DFT results

When InGaAlP3 (space group P3m1) (+2.4% uniaxial strain along [0001]) is calculated with PBEsol, the hole conductivity effective mass (directional harmonic mean) is 0.234 m_e, the strain energy is 5.262 meV/atom and the σ_uniaxial (tensile > 0) is 3.276 GPa.
We ran PBE on alpha-CaF2 and found that its electron effective mass is 0.54 m_e.
When Mo2AsP (space group P-6m2, hexagonal) (keeping the Ta2AsP lattice) is calculated with PBEsol, the room-temperature resistivity is 18 μΩ-cm.
We ran PBEsol on LaCu2Si2 (space group I4/mmm, tetragonal) and found that its room-temperature resistivity is 12 μΩ-cm.